Computed values

A surface F atom (bonded to Hf; 0.5 Å below the adsorbate-free surface's top heavy atom) beside intact adsorbed PH3 on fluorinated (1̄11) facet of m-HfO₂ (θ_F = 18.3 nm⁻²) (θ = 0.76 nm⁻²) was studied in PBEsol ΔSCF on r²SCAN+rVV10 geometries (remark: its lab check passed, but had no case like this; the surface is metastable, as it has a lower form; a bond of the surface opens), where its BE(F 1s) relative to E_vac of the surface prior to adsorption (single-line experimental calibration) equals 691.09 eV.
Within HSE06 ΔSCF on r²SCAN+rVV10 geometries, an F atom (in F5Mo; bonded to Mo, and to 2 La of the surface; F-Mo 2.07 Å, F-surface La 2.70 to 2.71 Å) of reacted MoF6 (split into F5MoO (with O from the slab, on La) and F (on La)) on pristine (0001) facet of hexagonal-phase La₂O₃ (θ = 0.83 nm⁻²) (remark: its lab check passed, but had no case like this; other products may be lower; a little less sure, as it converged slowly) is found to have a BE(F 1s) relative to E_vac of the surface prior to adsorption (single-line experimental calibration) of 689.80 eV.
Within r²SCAN ΔSCF on r²SCAN+rVV10 geometries, an F atom (bonded to 2 W of the surface; one of 2 alike) of reacted SF4 (split into S (on W) and 4 × F (on W)) on W(110) (clean surface) (θ = 0.88 nm⁻²) (remark: its lab check passed, but had no case like this; other products may be lower) is found to have a binding energy of the F 1s photoemission line (zero at the Fermi level, calibrated using one measured line) of 684.44 eV.
Within r²SCAN ΔSCF on r²SCAN+rVV10 geometries, an F atom (in BF2; bonded to B, and to Si of the surface) of reacted BF3 (split into BF2 (on N and Si) and F (on Si)) on beta-Si₃N₄ (0001) (clean surface) (θ = 0.67 nm⁻²) (remark: its lab check passed, but had no case like this; the surface is metastable, as it has a lower form; other products may be lower) is found to have a BE(F 1s) relative to E_vac of the surface prior to adsorption (single-line experimental calibration) of 694.75 eV.
Within r²SCAN ΔSCF on r²SCAN+rVV10 geometries, an F atom (bonded to Al of the surface; one of 2 alike) of reacted F2 (split into 2 × F (on Al)) on Al(111) (clean surface) (θ = 0.91 nm⁻²) (remark: its lab check passed, but had no case like this; other products may be lower) is found to have a binding energy of the F 1s photoemission line (zero at the Fermi level, calibrated using one measured line) of 683.79 eV.